Computed values

formula, case, theory, result
"initially bare Cu(111), then modified (added S: 18.2 per nm²)", "recoil ejection of S from the surface, kick along the outward normal to the S atom, which has 3 S-Cu bonds to the surface and is outermost, 0.66 nm² cell at 0 K, one trajectory after a recoil of 5.235 eV", r2SCAN molecular dynamics, "local moment μ_S (within atomic spheres, t = 9.6 fs) 0.00 μB; local moment μ_S (within atomic spheres, t = 21.47 fs) 0.47 μB; local moment μ_S (within atomic spheres, t = 37.21 fs) 0.73 μB; local moment μ_S (within atomic spheres, t = 54.62 fs) 0.89 μB; local moment μ_S (within atomic spheres, t = 84.21 fs) 1.02 μB; local moment μ_S (within atomic spheres, t = 122.43 fs) 1.07 μB"
"initially bare Mo(100), then modified (added S: 15.2 per nm²)", "recoil ejection of S from the surface, kick along the outward normal to the S atom, which has 3 S-Mo bonds to the surface and is outermost, 0.79 nm² cell at 0 K, one trajectory after a recoil of 6.365 eV", r2SCAN molecular dynamics, "local moment μ_S (within atomic spheres, t = 8.87 fs) 0.00 μB; local moment μ_S (within atomic spheres, t = 19.84 fs) 0.00 μB; local moment μ_S (within atomic spheres, t = 35.14 fs) 0.69 μB; local moment μ_S (within atomic spheres, t = 56.75 fs) 0.94 μB; local moment μ_S (within atomic spheres, t = 82.22 fs) 1.01 μB"